* Y6AgGa2 (Immm): DFT (r2SCAN) interband ε2 (0.5 eV) 44, interband ε2 (0.75 eV) 48, interband ε2 (1 eV) 39, interband ε2 (1.25 eV) 29, interband ε2 (1.5 eV) 23, interband ε2 (2 eV) 15
* SrZn2Al5 (Immm): DFT (r2SCAN) interband ε2 (3 eV) 19, interband ε2 (5 eV) 3.0
* Ta₄NbB₆ (#65): DFT (r2SCAN) interband ε2 (3 eV) 14, interband ε2 (5 eV) 12
* Co₂VSi (#225): DFT (r2SCAN) interband ε2 (0.5 eV) 14, interband ε2 (0.75 eV) 13, interband ε2 (1 eV) 12, interband ε2 (1.25 eV) 11, interband ε2 (1.5 eV) 11, interband ε2 (2 eV) 8.5
* Ag2Zn3 (R-3m): DFT (r2SCAN) interband ε2 (3 eV) 7.8, interband ε2 (5 eV) 2.8
* Nb₅Pd (#65): DFT (r2SCAN) interband ε2 (3 eV) 17, interband ε2 (5 eV) 14
* Ca₄CuIn (#15): DFT (r2SCAN) interband ε2 (0.5 eV) 66, interband ε2 (0.75 eV) 58, interband ε2 (1 eV) 35, interband ε2 (1.25 eV) 23, interband ε2 (1.5 eV) 20, interband ε2 (2 eV) 10
* Zr₆CO₂ (#162): DFT (r2SCAN) interband ε2 (3 eV) 13, interband ε2 (5 eV) 7.4
* Ho₂InGe₂ (#127): DFT (r2SCAN) interband ε2 (0.5 eV) 31, interband ε2 (0.75 eV) 27, interband ε2 (1 eV) 30, interband ε2 (1.25 eV) 30, interband ε2 (1.5 eV) 25, interband ε2 (2 eV) 25
* LaYCo₄B₄ (#123): DFT (r2SCAN) interband ε2 (0.5 eV) 46, interband ε2 (0.75 eV) 27, interband ε2 (1 eV) 32, interband ε2 (1.25 eV) 23, interband ε2 (1.5 eV) 20, interband ε2 (2 eV) 16
* Sc₂Pd₃Sn (#164): DFT (r2SCAN) interband ε2 (0.5 eV) 93, interband ε2 (0.75 eV) 55, interband ε2 (1 eV) 42, interband ε2 (1.25 eV) 25, interband ε2 (1.5 eV) 12, interband ε2 (2 eV) 10
* CsAuGa2 (Cmcm): DFT (r2SCAN) interband ε2 (0.5 eV) 41, interband ε2 (0.75 eV) 39, interband ε2 (1 eV) 21, interband ε2 (1.25 eV) 14, interband ε2 (1.5 eV) 17, interband ε2 (2 eV) 8.9
* Sr₂Au₄Zn₃Sn (#115): DFT (r2SCAN) interband ε2 (0.5 eV) 88, interband ε2 (0.75 eV) 54, interband ε2 (1 eV) 49, interband ε2 (1.25 eV) 36, interband ε2 (1.5 eV) 29, interband ε2 (2 eV) 18
* diplatinum silicide (#139): DFT (r2SCAN) interband ε2 (3 eV) 9.3, interband ε2 (5 eV) 8.3
* LaMgRhGe2 (I-4m2): DFT (r2SCAN) interband ε2 (0.5 eV) 38, interband ε2 (0.75 eV) 39, interband ε2 (1 eV) 30, interband ε2 (1.25 eV) 20, interband ε2 (1.5 eV) 17, interband ε2 (2 eV) 16
* NiIrTe6 (R-3): DFT (r2SCAN) interband ε2 (3 eV) 15, interband ε2 (5 eV) 5.2